Computed values

Ti2MnTe6, atomically thin sheet | r2SCAN | work function: 4.67 eV
Pd3AsSe (space group C2/m) | r2SCAN | lowest zone-centre optic mode frequency (negative when imaginary): 42.02 cm^-1
RbAuC2 (space group P4/mmm), rubidium-site strontium (SrRb), 1 out of 8 | PET-OMat-S (machine-learned potential) | substitution energy E_sub: -1.31 eV
ordered Sc0.5Al0.5N (space group P2/m), aluminum-site cadmium (CdAl) (site 2 of 2), 1 out of 6 | TASK | total spin magnetic moment of the cell: 0.930 Bohr magnetons | max. atomic spin moment ms: 0.134 Bohr magnetons
Pt4NiPd3Ge4 (space group I-42m) | PET-OMat-S (machine-learned potential) (remark: doubtful: the cell and its end members may not have kept one structure) | enthalpy of mixing ΔH_mix from the P4/nmm end members PtNiGe and PtPdGe: 9.372 meV/atom
hexagonal barium dibromide, (10-10) facet, film thickness 7.3 Å | r2SCAN | E_vac − E_CBM: 2.24 eV
Hf4SnS7Se3 (space group P3m1) | rVV10 | theoretical maximum bandgap in the neighbourhood of the Fermi energy: 0.456 eV | theoretical gap between the highest occupied and lowest unoccupied levels: 0.456 eV
platinum(IV) sulfide, atomically thin sheet | TASK | ionization potential (IP): 6.66 eV